DFT results

crystal  space group  theory  result
Y8CoCu3S4  Cm  r2SCAN  Cu–neighbour distance averaged over the 2 closest atoms 2.579 Å; Co–neighbour distance averaged over the 2 closest atoms 2.552 Å
CuAuO₂  P2₁/m  rev-vdW-DF2  Cu–neighbour distance averaged over the 2 closest atoms 1.885 Å
Sc₂CuAgO₄  C2/m  r2SCAN  Cu–neighbour distance averaged over the 2 closest atoms 1.862 Å; Ag–neighbour distance averaged over the 2 closest atoms 2.035 Å
CuBi2S4  C2/m  r2SCAN  Cu–neighbour distance averaged over the 2 closest atoms 2.263 Å